We ran HSE06 on r2SCAN geometries on a Zn atom (bonded to 4 O; 3.52 Å from the defect) at an O vacancy (charge +2; the missing O was bonded to 1 In and 2 Ga; nearest metals In at 2.5 Å, Ga at 2.6 Å, Ga at 2.8 Å, Zn at 3.3 Å and Zn at 3.3 Å) in amorphous InGaZnO4 of low density (4.75 g/cm³) (remark: such values missed their lab check; a learned potential made the glass) and found that its C_Q(⁶⁷Zn) is 46.0 MHz.